DFT results

At the r²SCAN level, Zr6WPt [I4/mmm] (-0.8% uniaxial strain along [110]) (remark: without LO-TO splitting) shows a highest Γ-point phonon frequency of 203 cm^-1. At the r²SCAN+rVV10 level, YIn3Sc3N7 [R3m] (remark: doubtful: it includes the strain energy of another functional's geometry) shows a ΔE_f of -1.24 eV atom⁻¹. According to GFN1-xTB (tight binding), Mo3S3Se2Te [P3m1] (uniaxial [1-100] strain of +1.6%) (remark: doubtful: it relaxed to a cell whose proportions differ from the given one's by over 8%; without LO-TO splitting) has a highest Γ-point phonon frequency of 378 cm^-1. According to AM05, Ag3Al [P63/mmc] has a calculated E_gap of 0.00 eV. According to r²SCAN, ordered La3Sn0.5Si0.5C [Fm-3m] has a volumetric mass density of 5.997 g/cm³, a mean NN distance of 2.805 Å, a lattice constant a of 10.36 Å and a mean separation ⟨d⟩ between lanthanum and its 2 closest neighbors of 2.590 Å. According to r²SCAN+SOC, SiGeSb [P-3m1] has a density of states within about 0.2 eV of the Fermi energy of 0.013 states/eV per atom. At the HISS level, L12 NbZn3 [Pm-3m] shows a density of states within about 0.2 eV of the Fermi energy of 0.294 states/eV per atom and a Fermi velocity averaged over the Fermi surface of 6.488 10⁵ m/s. According to SevenNet-0 (machine-learned potential), L12 Pt3Ti [Pm-3m] (using the HfPt3 cell parameters) has a lowest ω_opt(Γ) (< 0 if imaginary) of -79.77 cm^-1.